DFT results

- EuNi3 (space group R-3m): SevenNet-0 (machine-learned potential) mean atomic volume 17.1 A^3/atom
- Pb$_3$CdTe$_4$ (space group Pmmm, No. 47), (001)-plane biaxial strain: +2%, cell clamped out of plane: r²SCAN average nearest-neighbor distance 3.195 angstrom, distance from cadmium to the closest atom in its first coordination shell 3.121 angstrom, longest Cd bond length in the first coordination shell 3.303 angstrom
- CdHgSTe (space group R3m, No. 160), (10$\bar{1}$0) in-plane biaxial strain of -2.4%: rev-vdW-DF2 mean atomic volume 30.6 A^3/atom
- ordered In$_{0.75}$Ga$_{0.25}$S (space group Cmcm, No. 63): SevenNet-0 (machine-learned potential) formation energy per atom -0.51 eV/atom
- MgGe$_4$O$_9$ (space group C2, No. 5): MACE-MPA-0 (machine-learned potential) formation energy per atom -1.89 eV/atom
- L12 Pt$_3$Ag (space group Pm$\bar{3}$m, No. 221), -1% strain applied along the [110] axis: EAM (force field) minimum optical phonon frequency ω$_{min}$ at the Γ point (imaginary modes negative) 101.6 1/cm
- TaRuCoZn (space group F$\bar{4}$3m, No. 216): LDA near-Fermi-level density of states (DOS, window half-width ≈ 0.2 eV) 0.163 states/eV per atom, mean Fermi velocity ⟨v$_F$⟩ 3.786 10⁵ m/s
- Au$_4$Zn (space group I4/mmm, No. 139): PET-OMat-S (machine-learned potential) shear modulus (VRH average) 13.22 GPa, modulus of elasticity (Hill average) 38.31 GPa, c$_{11}$ 133.3 GPa, c$_{12}$ 118.2 GPa, c$_{13}$ 123.6 GPa, c$_{33}$ 129.4 GPa
- ThCr2Si2-type LaCo$_2$P$_2$, under an applied pressure of 6 GPa: AM05 (remark: doubtful: it relaxed to a cell whose proportions differ from the given one's by over 8%) magnetic moment 0.28 Bohr magnetons per atom [observed: LaCo2P2 (tetragonal, I4/mmm) at ambient pressure: saturation moment per atom 0.156 μB (magnetic measurement)]
- RbNaZnO$_2$ (space group I4mm, No. 107): r2SCAN+D3(BJ) formation energy per atom -1.34 eV/atom
- FePtNi (space group I4mm, No. 107), (110)-plane biaxial strain: +2.4%, cell clamped out of plane: SCAN near-Fermi-level density of states (DOS, window half-width ≈ 0.2 eV) 0.725 states/eV per atom, mean Fermi velocity ⟨v$_F$⟩ 4.453 10⁵ m/s, spin polarization ratio near the Fermi energy -55.66 %, largest single-site spin moment (m$_{max}$) 3.221 μB
- AlP (space group P42/mnm): SG4 mean atomic volume 21.3 A^3/atom
- V$_3$WAl$_2$C$_2$ (space group P3m1, No. 156): r2SCAN+SOC mean atomic volume 12.2 A^3/atom
- Mg$_2$Zn$_2$S$_3$Te (space group R3m, No. 160), (0001) in-plane biaxial strain of +1.5%: HSE06 mean atomic volume 24.1 A^3/atom
- AgSr$_2$LaSe$_4$ (space group P2/m, No. 10): HISS calculated energy gap 2.12 eV
- YScIn$_2$N$_4$ (space group I4/mmm, No. 139), under an applied pressure of 8 GPa: PBEsol (remark: without LO-TO splitting) highest Γ-point phonon frequency 514 1/cm
- Rb$_4$Na$_2$AsP (space group P$\bar{6}$m2, No. 187), same cell size and shape as K$_4$Na$_2$AsP: M08-HX calculated direct gap E$_g$,dir 2.451 eV
- ordered ZnSe$_{0.25}$Te$_{0.75}$ (space group Cmmm, No. 65): WC mean atomic volume 22.0 A^3/atom
- In4AlP4As (space group I-4m2): r²SCAN mean atomic volume 25.1 A^3/atom
- BeCdZn$_2$Te$_4$ (space group P$\bar{4}$m2, No. 115): PBEsol (remark: doubtful) κ$_L$,c(300 K) 4.858 W/m·K
- VN$_2$S$_6$ (space group R3, No. 146), (0001) in-plane biaxial strain of +2.25%: r2SCAN+D3(BJ) (remark: doubtful: two programs disagree under rVV10) c-axis lattice parameter 17.54 angstrom
- MgCdHgS$_3$ (space group Cm, No. 8): r2SCAN-L (remark: doubtful: it includes the strain energy of another functional's geometry) formation energy per atom -0.84 eV/atom
- KLaSTe (space group R3m, No. 160): PET-MAD-S 1.6 (machine-learned potential) bulk modulus B$_0$ 32 GPa
- Mn$_2$As (dimanganese arsenide) (space group P4/nmm, No. 129), +2% strain applied along the [100] axis: LDA magnetic moment 1.79 Bohr magnetons per atom
- Hf$_2$N$_2$O (space group I4/mmm, No. 139): MS2 calculated direct gap E$_g$,dir 2.425 eV
- Sc6Cu4AlIn (space group I4/mmm): vdW-DF3-opt2 calculated energy gap 0.00 eV
- BaBO$_3$ (space group P1, No. 1), under an applied pressure of 1.5 GPa: r²SCAN (remark: without LO-TO splitting) highest Γ-point phonon frequency 1425 1/cm
- ScCu$_4$Cd (space group F$\bar{4}$3m, No. 216): HSE06 mean atomic volume 14.7 A^3/atom
- AlCo$_3$Ge$_2$ (space group P6/mmm, No. 191): PBEsol+SOC near-Fermi-level density of states (DOS, window half-width ≈ 0.2 eV) 0.769 states/eV per atom, largest single-site spin moment (m$_{max}$) 0.069 μB, maximum absolute site-resolved orbital moment m$_{orb}$ 0.007 μB
- ordered CuS$_{0.5}$Te$_{0.5}$ (space group P$\bar{4}$m2, No. 115): PBEsol+DMFT maximum long-time d-shell magnetic moment in the paramagnetic phase 0.013 μB, largest instantaneous d-shell moment m$_{inst}$ 0.424 μB, quasiparticle mass enhancement 1.010
- Ni$_2$CuSn (space group I4/mmm, No. 139), (001)-plane biaxial strain: +2%, cell clamped out of plane: PBEsol (remark: without LO-TO splitting) highest Γ-point phonon frequency 225 1/cm
- K$_3$NaSiCN$_4$ (space group Cm, No. 8): PBEsol formation energy per atom -0.28 eV/atom